Simulation summary

Ca2MgSi2O7 (dicalcium magnesium disilicate) (P21/c, monoclinic) was studied in DFT (r2SCAN), where its electron effective mass at 15° from the a axis equals 0.45 m₀, its electron effective mass along the b axis equals 0.47 m₀ and its electron effective mass me* at 15° from the (001) normal equals 0.52 m₀.

Within r²SCAN+rVV10, B2O3 (boric oxide) (R-3c, rhombohedral) is found to have an in-plane electron effective mass m*ab of 0.57 m₀ and an electron effective mass along c of 1.3 m₀.

Within r²SCAN+rVV10, Rb2NaGaCl6 (P-3m1, trigonal) is found to have an in-plane electron effective mass m*ab of 0.54 m₀ and an electron effective mass along c of 1.5 m₀.

Zn3As2O6 (P21/c) was studied in DFT (r2SCAN), where its electron effective mass along a direction 17° from [001] equals 1.4 m₀, its mn* at 17° to the bc-plane normal equals 1.7 m₀ and its electron effective mass along the b axis equals 2.2 m₀.

hexagonal La2O3 (P-3m1) was studied in DFT (r2SCAN), where its in-plane electron effective mass m*ab equals 2.1 m₀ and its electron effective mass along c equals 1.2 m₀.

Li2SnN2 (P-3m1) was studied in DFT (r2SCAN), where its in-plane electron effective mass m*ab equals 0.26 m₀ and its electron effective mass along c equals 0.32 m₀.

Cs2Gd2SeS3 (P3m1, trigonal) was studied in r²SCAN+rVV10, where its in-plane electron effective mass m*ab equals 0.55 m₀ and its electron effective mass along c equals 0.61 m₀.

LiBaSbS3 (Pbam, orthorhombic) was studied in r²SCAN+rVV10, where its electron effective mass along the b axis equals 0.36 m₀, its electron effective mass along c equals 0.51 m₀ and its effective electron mass in the a direction equals 0.79 m₀.